First-principles data

The band of the O-H stretch of hydrogen-bonded OH bonded to Si (the highest in wavenumber of 3 such; one mode per cell) at the reacting site after the step O-H* + Si(nPr)(OMe)3 → O-Si(OMe)3* + C3H8 on hydroxylated α-cristobalite SiO2(101) (single silanols, 4.9 OH/nm²) (1.6 nm² cell) was studied in PBEsol (remark: not checked against measurements; the product may have lower forms), where its surface-normal component of the infrared intensity per cell equals 8.2 km/mol.